Calculated properties

* gaseous TaCl3(OiPr)2⁻, doublet, anion of: trichlorodiisopropoxotantalum: ωB97X-D3(BJ) largest ∠Cl–Ta–O 113 deg, ∠O–Ta–O 134 deg